DFT results

Zr2Au (space group I4/mmm), Cd on the Au site (Cd(Au)), 1 in 9; PBE; density of states within about 0.4 eV of the Fermi level: 0.737 states/eV per atom
ZrTe5 (zirconium pentatelluride) (space group Cmcm), 2D sheet, 1 layer; r²SCAN+D3(BJ); cleavage energy: 0.28 J/m2
SnGeS4 (space group P2/m), 2D sheet, 1 layer; PBE+D3(BJ); ionization potential: 6.48 eV
BiSb3Se2Te4 (space group Pm); PBE; formation energy: -0.19 eV/atom